Compound	Symmetry	Theory	Remark	Result
Hg<sub>7</sub>Se<sub>4</sub>Te<sub>3</sub>	R3m, rhombohedral	r²SCAN	doubtful	density of states within about 0.4 eV of the Fermi energy 0.409 states/eV per atom
RuGe	Pm-3m	DFT-LDA	-	density of states within about 0.4 eV of the Fermi energy 0.236 states/eV per atom
HfGe	Pnma, orthorhombic	AM05	-	density of states within about 0.4 eV of the Fermi energy 0.273 states/eV per atom
Zr<sub>4</sub>FeNi	I422, tetragonal	r²SCAN	-	density of states within about 0.4 eV of the Fermi energy 1.030 states/eV per atom; frequency of the highest optical mode at Γ in the computed cell 214.3 cm-1; energy relative to the composition-weighted average of Zr<sub>2</sub>Ni and Zr<sub>2</sub>Fe in their I4/mcm forms 12.35 meV/atom
Ni2AuZn	C2/m	rev-vdW-DF2	-	density of states within about 0.4 eV of the Fermi energy 1.001 states/eV per atom; spin polarisation near the Fermi level -26.33 %; maximum atom-resolved spin moment 0.259 μ_B
NbCo2	Fd-3m	HSE	-	density of states within about 0.4 eV of the Fermi energy 0.875 states/eV per atom
Ta2MoWS8	P1	mBEEF	doubtful: the cells may differ in a second way, such as a distortion that only some of them made, so their differences needn't come from the stated change	density of states within about 0.4 eV of the Fermi energy 0.410 states/eV per atom
La<sub>5</sub>Cu	P4/mmm, tetragonal	r²SCAN	-	density of states within about 0.4 eV of the Fermi energy 1.405 states/eV per atom; frequency of the highest optical mode at Γ in the computed cell 107.1 cm-1